Zn₂SSe [I-42d, No. 122] / DFT-LDA / E_form -0.81 eV atom⁻¹
BaP [P-6m2, No. 187] / PET-OMat-S (machine-learned potential) / E_form -0.96 eV atom⁻¹
BaMgSe2 [P63/mmc] / DFT (PBEsol) / E_form -1.57 eV atom⁻¹
Ta₅WLi₄ [Cmmm, No. 65] / DFT-LDA / E_form 0.35 eV atom⁻¹
Ga₂Al₂AsBi₃ [P3m1, No. 156] / hybrid DFT (HSE06) (remark: doubtful: it includes the strain energy of another functional's geometry) / E_form -0.08 eV atom⁻¹
Ta₂W₃Mo₂ [R-3m, No. 166] / r2SCAN+SOC / E_form -0.13 eV atom⁻¹
Mo₃WN₄ [P-6m2, No. 187] / hybrid DFT (HSE06) / E_form -0.21 eV atom⁻¹
TlHGeF₆ [P1, No. 1] / DFT (r2SCAN) (remark: doubtful: it includes the strain energy of another functional's geometry) / E_form -2.30 eV atom⁻¹
LiBa₂TiO₆ [Fm-3m, No. 225] / vdW-DF-C09 (remark: doubtful: it includes the strain energy of another functional's geometry) / E_form -2.59 eV atom⁻¹
CdHg₃Se₃Te [Cm, No. 8] / DFT-LDA (remark: doubtful: it includes the strain energy of another functional's geometry) / E_form -0.24 eV atom⁻¹
Zr₂N₂O [I4/mmm, No. 139] / hybrid DFT (HSE06) / E_form -2.27 eV atom⁻¹
Pd6Cu2AgZn3 [P-1] / SG4 / E_form -0.25 eV atom⁻¹
Pb₃SiGe₈ [P1, No. 1] / PET-OMat-S (machine-learned potential) / E_form 0.17 eV atom⁻¹
Li₂AlBSe₄ [I-4, No. 82] / PET-MAD-S 1.6 (machine-learned potential) / E_form -0.95 eV atom⁻¹
Ca₂RhPt₃ [R-3m, No. 166] / hybrid DFT (HSE06) / E_form -0.91 eV atom⁻¹
ZrSn₂Te₆ [R-3, No. 148] / optB88-vdW (remark: doubtful: it includes the strain energy of another functional's geometry) / E_form -0.31 eV atom⁻¹
Ag₄Cd₂Si₂Se₇S [Pm, No. 6] / PET-OMat-S (machine-learned potential) / E_form -0.38 eV atom⁻¹
TiAl [Pnma, No. 62] / rSCAN (remark: doubtful: it includes the strain energy of another functional's geometry) / E_form -0.43 eV atom⁻¹; vs experiment: TiAl (δ): formation enthalpy -73.9 kJ/mol, or -0.383 eV/atom
Ta₃InC [Cmcm, No. 63] / optB88-vdW (remark: doubtful: it includes the strain energy of another functional's geometry) / E_form -0.23 eV atom⁻¹
MgRh₂In [P4/mmm, No. 123] / rev-vdW-DF2 / E_form -0.50 eV atom⁻¹
Y6Ge2TeSe3 [C2] / DFT (PBEsol) / E_form -1.57 eV atom⁻¹
Hf3ZrMo2N6 [P-6m2] / MACE-MPA-0 (machine-learned potential) / E_form -1.20 eV atom⁻¹
Si₂CSn [Fmm2, No. 42] / DFT-LDA (remark: doubtful: it includes the strain energy of another functional's geometry) / E_form 0.41 eV atom⁻¹
La₃Ga₂ [I4/mmm, No. 139] / DFT (r2SCAN) / E_form -0.47 eV atom⁻¹
Hf₃Co₄Zn [R-3m, No. 166] / r2SCAN+rVV10 / E_form -0.34 eV atom⁻¹
GaAl₂NP₂ [P3m1, No. 156] / vdW-DF-C09 (remark: doubtful: it includes the strain energy of another functional's geometry) / E_form -0.54 eV atom⁻¹
Cs₂SCl₄IBr [I4mm, No. 107] / DFT (r2SCAN) / E_form -1.14 eV atom⁻¹
CaPdAlSi₂ [I-4m2, No. 119] / DFT (r2SCAN) / E_form -0.66 eV atom⁻¹
LaBiInS₄Cl [Cm, No. 8] / DFT (PBEsol) / E_form -1.19 eV atom⁻¹
Hg₇Se₅Te₂ [R-3m, No. 166] / DFT (r2SCAN) / E_form -0.10 eV atom⁻¹
Sr₃In₄ [Immm, No. 71] / WC (remark: doubtful: it relaxed to a cell whose proportions differ from the given one's by over 8%) / E_form -0.52 eV atom⁻¹
IrCu₂Al₄ [Cmmm, No. 65] / DFT (PBEsol) / E_form -0.48 eV atom⁻¹